{"compound": "Ru3Al2Si", "space_group": "P4/mmm", "method": "DFT (PBEsol)", "lowest optical-branch frequency at the BZ center (negative for an imaginary mode) [cm-1]": 106.7}
{"compound": "AgAu2Zn", "space_group": "P4/mmm, tetragonal", "method": "DFT (PBEsol)", "remark": "without LO-TO splitting", "highest phonon wavenumber at q = 0 (without LO–TO splitting) [cm-1]": 178}
{"compound": "Pd3Ag", "space_group": "C2/m", "method": "r2SCAN meta-GGA", "V/N [Å^3/atom]": 15.4}
{"compound": "CdPbSb4Sn2", "space_group": "I-4, tetragonal", "system": "(001) in-plane biaxial strain of +1.6%, no out-of-plane cell relaxation", "method": "PET-OMat-S (machine-learned potential)", "remark": "without LO-TO splitting", "highest phonon wavenumber at q = 0 (without LO–TO splitting) [cm-1]": 150}
{"compound": "Cd2S2Se3TeZn4", "space_group": "C2, monoclinic", "method": "DFT (PBEsol)", "remark": "without LO-TO splitting", "highest phonon wavenumber at q = 0 (without LO–TO splitting) [cm-1]": 287}
{"compound": "GaNZr2", "space_group": "R-3m, rhombohedral", "method": "DFT (PBEsol)", "direction-averaged ρλ [10⁻¹⁶ Ω m²]": 16.78, "ρλ figure of merit for basal-plane transport [10⁻¹⁶ Ω m²]": 17.28, "c-axis resistivity scaling figure of merit (ρ_0λ) [10⁻¹⁶ Ω m²]": 15.87, "isotropic Poisson ratio (VRH)": 0.270, "speed of sound (longitudinal, polycrystalline) [km s⁻¹]": 6.144, "polycrystalline transverse sound velocity [km s⁻¹]": 3.450}
{"compound": "Ba3Sr3S2Se4", "space_group": "Cm", "method": "MACE-MPA-0+D3(BJ) (machine-learned potential)", "K_0 [GPa]": 43}
{"compound": "Cu2PtTi", "space_group": "Cmmm, orthorhombic", "method": "OFR2", "V/N [Å^3/atom]": 13.5}
{"compound": "NaNb3O10Sr2", "space_group": "P4/mmm, tetragonal", "method": "r2SCAN meta-GGA", "lowest optical-branch frequency at the BZ center (negative for an imaginary mode) [cm-1]": -115.5, "mean clamped-ion dielectric constant": 4.113, "direction-averaged n(0)": 2.028, "optical birefringence (extraordinary minus ordinary)": -0.195}
{"compound": "Ga2Mg3Rh", "space_group": "Immm, orthorhombic", "system": "uniaxial strain ε = -1% along [100]", "method": "r2SCAN meta-GGA", "density of states within about 0.2 eV of the Fermi energy [states/eV per atom]": 0.438}
{"compound": "Cl8HfTh", "space_group": "I-4m2, tetragonal", "system": "(110) in-plane biaxial strain of +1.5%, no out-of-plane cell relaxation", "method": "r2SCAN meta-GGA", "remark": "without LO-TO splitting", "highest phonon wavenumber at q = 0 (without LO–TO splitting) [cm-1]": 337}
{"compound": "In3N2PY6", "space_group": "C2/m, monoclinic", "method": "PET-OMat-S (machine-learned potential)", "V/N [Å^3/atom]": 22.9}